DFT results

cubic TiPtBa2O6 in Fm-3m was studied in r2SCAN meta-GGA, where its first-order pressure coefficient of the electronic gap equals 19.4 meV/GPa, its calculated volume deformation potential of the band gap aV equals -3.50 eV, its calculated aV (lowest direct gap) equals -3.53 eV and its bulk modulus (K) equals 180 GPa.

tetragonal Ni4MgP2 in P4_2/mnm was studied in r2SCAN meta-GGA, where its interband part of Im ε(ω) at a photon energy of 0.5 eV equals 91, its interband part of Im ε(ω) at a photon energy of 0.75 eV equals 68, its interband part of Im ε(ω) at a photon energy of 1 eV equals 42, its interband part of Im ε(ω) at a photon energy of 1.25 eV equals 38, its interband part of Im ε(ω) at a photon energy of 1.5 eV equals 24 and its interband part of Im ε(ω) at a photon energy of 2 eV equals 15.

triclinic CoCu2NaF6 in P1 was studied in r2SCAN+U, where its sodium electric field gradient (Vzz) equals -0.52 ×10²¹ V/m², its Na quadrupolar asymmetry parameter ηQ equals 0.98, its magnitude of the Na quadrupole coupling constant equals 1.30 MHz, its Na NQR frequency ν_NQR (highest line) equals 0.745 MHz, its cobalt electric field gradient (Vzz) equals 8.88 ×10²¹ V/m² and its Co quadrupolar asymmetry parameter ηQ equals 0.23.

triclinic C18H4F10N2O in P1 was studied in r2SCAN+rVV10, where its ΔHf equals -0.51 eV/atom.